DFT results

Within r2SCAN, Cr3IrN (space group Pm-3m, cubic) is found to have a total spin mag. moment incl. SO coupling of 1.55 μB per formula unit.
La2Sb (space group I4/mmm, tetragonal) was studied in r2SCAN+rVV10, where its total spin mag. moment incl. SO coupling equals 0.45 μB per formula unit.